First-principles data

formula & space group & case & theory & result \\
\hline
ordered Si$_{0.5}$Ge$_{0.5}$O$_2$ & Pnc2 & - & MACE-MPA-0+D3(BJ) (machine-learned potential) & volume 8.6 Å³/atom \\
La2Au4Zn2GaSn & C222 & - & HSE03 & volume 22.0 Å³/atom \\
Ca$_2$SF$_2$ & P$\bar{3}$m1 & - & vdW-DF2 & calculated smallest direct gap 3.288 eV \\
Pd2InHf & P4/mmm & on the lattice of Pd2InAl & r2SCAN-L & density of states within about 0.2 eV of the Fermi level 0.627 states/eV per atom; mean Fermi velocity 4.876 10⁵ m/s \\